DFT results

Pb₅SnCl₁₂ (C2/m) | r2SCAN+rVV10 | average QTAIM charge of Pb: 1.35 e | average QTAIM charge of Sn: 1.36 e | average QTAIM charge of Cl: -0.67 e
Ca₈Zn₃CoSi₈O₂₈ (P4̄) | r2SCAN+U | O 2p PDOS per atom integrated over occupied states: 5.2 | band center ε_2p − E_VBM of occupied O states: -3.52 eV
Cu₈Zn₂Ga (C2/m) | r2SCAN | colour parameter L*: 88 | colour parameter a*: 9 | CIE b*: 22 | CIELAB chroma: 24
Rb₂SmTmO₄ (P2/m) | r2SCAN | hole effective mass mh* at 14° from [100]: 1.7 mₑ | hole effective mass along b: 2.4 mₑ | hole eff. mass (14° from ab-plane normal): 3.9 mₑ
RuSe₂ (C2/m) | r2SCAN+rVV10 | mh* (DOS): 1.2 mₑ | VB effective density of states at room temperature: 3.4e+19 cm^-3 | energy separation ΔE to the next valence band: 0.48 eV
NaInSiS4 (Cmcm) | r2SCAN | hull distance: 32 meV/atom | cohesion energy: 3.79 eV per atom | density: 2.96 g/cm3
Au(HF₂)F₄ (C2) | r2SCAN+rVV10 | average QTAIM charge of Au: 2.20 e | average QTAIM charge of H: 0.75 e | average QTAIM charge of F: -0.49 e
Rh2Se3 (P-31c) | r2SCAN | Drude plasma energy ħΩ_p: 1.40 eV | Fermi-surface rms average of vF: 2.27 ×10⁵ m/s | product of resistivity and mean free path: 63.8 ×10⁻¹⁶ Ω m² | smallest intraband plasma frequency: 1.21 eV | highest plasma frequency ωp in any direction: 1.71 eV | resistivity scaling figure of merit ρλ for the best axis: 47.8 ×10⁻¹⁶ Ω m²